DFT results

Within r2SCAN+rVV10, C10H6Te2 in P-1, no. 2 is found to have a calculated minimum direct energy gap of 2.17 eV and a calculated energy gap including spin-orbit interaction of 2.07 eV.
Within r²SCAN, Sc4AgAl3 in Pmmm is found to have an interband part of Im ε(ω) at a photon energy of 3 eV of 11 and an interband part of Im ε(ω) at a photon energy of 5 eV of 6.6.
Within r²SCAN, ZrCoCuIn intermetallic in F-43m, no. 216 is found to have a minimum cobalt–indium bond distance d_min of 2.76 angstrom, a minimum zirconium–cobalt bond distance d_min of 2.76 angstrom and a minimum zirconium–copper bond distance d_min of 2.76 angstrom.
barium magnesium fluoride in Cmcm, no. 63 was studied in r²SCAN, where its ⟨V_Bader⟩(Ba) equals 23.3 Å³, its ⟨V_Bader⟩(Mg) equals 4.4 Å³ and its ⟨V_Bader⟩(F) equals 14.4 Å³.
Within r²SCAN, calcium manganese arsenide (CaMnAs2) in P4/nmm, no. 129 is found to have a mass per unit volume of 4.83 g/cm³.
Within r²SCAN, VNi3Pt6 in P21/m is found to have a magnetic moment on the vanadium atom of -1.31 Bohr magnetons.
Within r²SCAN, ZrNbFe4 in F-43m is found to have a principal EFG component Vzz at the Zr site of 0.00 ×10²¹ V/m², a principal EFG component Vzz at the Nb site of 0.00 ×10²¹ V/m², a principal EFG component Vzz at the Fe site of -4.84 ×10²¹ V/m² and an EFG asymmetry parameter η at the Fe site of 0.00.
Within r²SCAN, lithium cerium iridium silicide (LiCe2Ir4Si3) in P-4m2, no. 115 is found to have a saturation magnetization of 0.13 T and a spin polarisation at the Fermi level of 40 %.
nickel indium tin oxide (Ni2InSnO6) in R3, no. 146 was studied in r2SCAN+U, where its density of electronic states at εF equals 0.20 per eV per atom.
Within HSE, sodium lanthanum niobium oxide (NaLaNb4O12) in I4/mmm, no. 139 is found to have a calculated energy gap including spin-orbit interaction of 2.83 eV.
La2ZnSn in Fm-3m was studied in r²SCAN, where its La 5d PDOS per atom integrated over occupied states equals 2.4, its occupied La 5d band centre relative to EF equals -1.82 eV, its La 4f PDOS per atom integrated over occupied states equals 0.2, its occupied La 4f band centre relative to EF equals -1.20 eV, its Zn 3d PDOS per atom integrated over occupied states equals 10 and its occupied Zn 3d band centre relative to EF equals -7.34 eV.
cesium lanthanum neptunium telluride (Cs3LaNp2Te6) in C2/m, no. 12 was studied in r2SCAN+rVV10 shifted to the HSE06 gap, where its long-wavelength refractive index equals 2.45, its high-frequency dielectric constant equals 6.02, its index of refraction at 589 nm equals 2.97, its birefringence Δn at long wavelengths equals 0.228, its birefringence Δn at 589 nm equals 0.807 and its direct-transition absorption onset at α = 1 × 10⁴ cm⁻¹ equals 1.97 eV.